DFT results

Q: What does r2SCAN meta-GGA give for a free-standing [10-10] NW (diameter 0.45 nm) of niobium disilicide (space group P6222) (Nb3Si6 per period, 9 atoms in total) (remark: partly reconstructed from the ideal cut)?
A: The g(EF), electronic density of states per atom at the Fermi level is 0.373 states/(eV atom).

Q: What does r2SCAN on PBEsol geometries give for oxygen atoms inserted at random interstitial positions in ruthenium aluminide (space group Pm-3m) (N_defects/N_sites = 2.8/100)?
A: The g(EF), electronic density of states per atom at the Fermi level is 0.72 states/(eV atom).

Task: estimate the r2SCAN meta-GGA result for a substrate-free layer, 0.73 nm thick, parallel to the (100) plane of ruthenium monosilicide (space group Pm-3m) (5-layer slab, Si-terminated on both sides) (remark: magnetic here, unlike the bulk, perhaps spuriously).
Answer: g(EF), electronic density of states per atom at the Fermi level 0.384 states/(eV atom)

Task: estimate the DFT (PBEsol) result for a random distribution of silicon vacancies in nickel monosilicide (space group Pnma) (12% of Si sites, equivalent to 6.2 per 100 total lattice sites) (remark: many defects may have changed form on relaxing; a cell changed shape, which a film might not allow).
Answer: g(EF), electronic density of states per atom at the Fermi level 0.32 states/(eV atom)

Task: estimate the DFT (PBEsol) result for randomly placed Ge atoms on Si sites in MoSi2 (space group I4/mmm) (5.8 per 100 lattice sites, or 9% of the Si sites).
Answer: g(EF), electronic density of states per atom at the Fermi level 0.087 states/(eV atom)

Q: What does DFT (PBEsol) give for Ru randomly substituted for Al in Ru2Al3 intermetallic (space group I4/mmm) (10% of Al sites, equivalent to 6.0 per 100 total lattice sites) (remark: run without spin, though such a defect may be magnetic)?
A: The g(EF), electronic density of states per atom at the Fermi level is 0.53 states/(eV atom).

Q: What does LDA on PBEsol geometries give for antisite disorder in Al3Zr (space group I4/mmm) (D023 structure, long-range order parameter 0.74, where 1 is ordered and 0 random)?
A: The g(EF), electronic density of states per atom at the Fermi level is 0.41 states/(eV atom) and the E − E_perfect per atom is 0.154 eV per atom.

Q: What does r2SCAN meta-GGA give for a free-standing [110] NW (diameter 0.59 nm) of rhodium silicide (space group P213) (Rh7Si7 per period, 14 atoms in total)?
A: The g(EF), electronic density of states per atom at the Fermi level is 0.574 states/(eV atom).

Q: What does PBEsol on rescaled r2SCAN geometries give for a substrate-free layer, 1.02 nm thick, parallel to the (100) plane of scandium trialuminide (space group Pm-3m) (thickness 5 atomic layers, two Al-terminated surfaces, plus an ordered top-side Cl adlayer, areal density 6 at./nm²)?
A: The density of states at the Fermi energy per conductor atom is 0.296 states/(eV atom).

Task: estimate the r2SCAN on PBEsol geometries result for Al3Y with an amorphous structure (formed by rapid cooling of the melt) (remark: a learned potential made the glass).
Answer: total DOS per atom at the Fermi energy 0.45 states/(eV atom) and energy above the P63/mmc crystal 0.198 eV/atom

Q: What does r2SCAN meta-GGA give for a free-standing 1.09 nm thick (110) film of Ir (space group Fm-3m) (8 atomic layers) (remark: a lower magnetic state may have been missed; magnetic here, unlike the bulk, perhaps spuriously; functionals differ widely on its moments)?
A: The g(EF), electronic density of states per atom at the Fermi level is 1.03 states/(eV atom).

Q: What does DFT (PBEsol) give for a random distribution of vanadium vacancies in vanadium trialuminide (space group I4/mmm) (D0₂₂-type, defect concentration 25% on the vanadium sublattice, 6.2 per 100 sites overall)?
A: The g(EF), electronic density of states per atom at the Fermi level is 0.34 states/(eV atom).

Q: What does LDA on PBEsol geometries give for randomly placed Al atoms on Ni sites in Al3Ni (space group Pnma) (6.2 per 100 lattice sites, or 25% of the Ni sites) (remark: many defects may have changed form on relaxing; a cell changed shape, which a film might not allow)?
A: The g(EF), electronic density of states per atom at the Fermi level is 0.30 states/(eV atom).

Q: What does r2SCAN meta-GGA give for a substrate-free layer, 0.41 nm thick, parallel to the (100) plane of silver (space group Fm-3m) (2-atomic-layer-thick film)?
A: The g(EF), electronic density of states per atom at the Fermi level is 0.309 states/(eV atom).

Task: estimate the RPBE on rescaled r2SCAN geometries result for a substrate-free layer, 0.67 nm thick, parallel to the (111) plane of niobium (space group Im-3m) (7-atomic-layer-thick film) (remark: functionals differ widely on its moments).
Answer: g(EF), electronic density of states per atom at the Fermi level 1.16 states/(eV atom)

Task: estimate the r2SCAN on PBEsol geometries result for Cu65O35 with an amorphous structure (formed by rapid cooling of the melt) (remark: a learned potential made the glass).
Answer: total DOS per atom at the Fermi energy 0.54 states/(eV atom)

Task: estimate the LDA on PBEsol geometries result for Si randomly substituted for V in vanadium disilicide (space group P6222) (17% of V sites, equivalent to 5.8 per 100 total lattice sites).
Answer: g(EF), electronic density of states per atom at the Fermi level 0.46 states/(eV atom)

Q: What does PBEsol + non-self-consistent spin-orbit coupling on rescaled r2SCAN geometries give for a substrate-free layer, 2.29 nm thick, parallel to the (110) plane of rhodium (space group Fm-3m) (17-atomic-layer-thick film) (remark: functionals differ widely on its moments)?
A: The g(EF), electronic density of states per atom at the Fermi level is 1.43 states/(eV atom).

Q: What does PBEsol on rescaled r2SCAN geometries give for a substrate-free layer, 1.42 nm thick, parallel to the (100) plane of molybdenum (space group Im-3m) (9-atomic-layer-thick film)?
A: The g(EF), electronic density of states per atom at the Fermi level is 0.882 states/(eV atom).

Q: What does r2SCAN on PBEsol geometries give for nitrogen atoms inserted at random interstitial positions in IrAl intermetallic (space group Pm-3m) (6.1 defects per 100 lattice sites, starting position selected by DFT screening) (remark: the interstitials may not be on their most stable site; many interstitials left their starting site; a cell changed shape, which a film might not allow; not fully relaxed)?
A: The g(EF), electronic density of states per atom at the Fermi level is 0.19 states/(eV atom).

Task: estimate the DFT (PBEsol) result for H randomly substituted for C in tungsten carbide (space group P-6m2) (24% of C sites, equivalent to 11.8 per 100 total lattice sites) (remark: not fully relaxed).
Answer: g(EF), electronic density of states per atom at the Fermi level 0.35 states/(eV atom)

Task: estimate the LDA on PBEsol geometries result for Rh80C20 with an amorphous structure (formed by rapid cooling of the melt) (remark: some light atoms bonded to each other; not fully relaxed; a learned potential made the glass).
Answer: total DOS per atom at the Fermi energy 1.2 states/(eV atom)

Task: estimate the DFT (PBEsol) result for Al randomly substituted for Cu in copper (space group Fm-3m) (N_defects/N_sites = 2.9/100).
Answer: g(EF), electronic density of states per atom at the Fermi level 0.29 states/(eV atom)

Task: estimate the PBEsol on rescaled r2SCAN geometries result for a free-standing [10-10] NW (diameter 0.94 nm) of ruthenium (space group P63/mmc) (24 atoms per unit cell) (remark: functionals differ widely on its moments).
Answer: g(EF), electronic density of states per atom at the Fermi level 1.77 states/(eV atom)